DFT results

Compound, Symmetry, Method, Remark, Magnetic moment [μB per atom]
MnAs3, Im-3, DFT-r2SCAN, -, 0.00
trigonal Gd3H2C3O11, No. 143, DFT-HSE06, the magnetic order is undecided, 0.37
rhombohedral O3 Sn2, No. 148, rev-vdW-DF2, -, 0.00
tetragonal Fe1 Ir2 Mn1 Os1, No. 107, DFT-r2SCAN, -, 0.00
orthorhombic Li1 N2 Na1 Sn2, No. 26, r2SCAN+rVV10, -, 0.00
hexagonal Cs2 Na1, No. 194, r2SCAN+rVV10, -, 0.02
monoclinic Ge3 K1 P3, No. 12, r2SCAN+rVV10, -, 0.00
312 MAX phase Ti3SnC2, -, DFT-r2SCAN, -, 0.00
monoclinic As1 Mo1 Na1, No. 11, r2SCAN+rVV10, -, 0.00
hexagonal Mn2 Ni3 Si1, No. 194, DFT-r2SCAN, -, 0.00
Nb3Al2C2, I4/mmm, DFT-r2SCAN, -, 0.00
Mg7Cd8SnSi16P32, P2, HSEsol, -, 0.00
Rb2MgSb4O12, R-3, r2SCAN+rVV10, -, 0.00
trigonal In3 N10 Zr9, No. 164, DFT-r2SCAN, -, 0.00
orthorhombic Al2 O4 Sn1, No. 40, DFT-r2SCAN, -, 0.00
Ba3Bi2O8, R-3m, DFT-r2SCAN, -, 0.00
cubic Ba1 Na1 O6 Ta1 Ti1, No. 216, DFT-HSE06, -, 0.00
monoclinic K1 Te4, No. 14, DFT-r2SCAN, -, 0.00
orthorhombic Cs1 Ge12 Nb6 Sb8 Te4 Zr6, No. 69, r2SCAN+rVV10, -, 0.00
monoclinic Cu2 Hg1 In2 S5, No. 8, r2SCANh, -, 0.00
orthorhombic Al1 F3 K1 O3 Ta1, No. 24, DFT-r2SCAN, -, 0.00
orthorhombic Ir1 Os1 Y1, No. 38, DFT-r2SCAN, -, 0.00
orthorhombic O32 S2 Sn13, No. 65, DFT-HSE06, -, 0.00
trigonal Ba1 H1 Lu1 O2, No. 154, DFT-r2SCAN, -, 0.00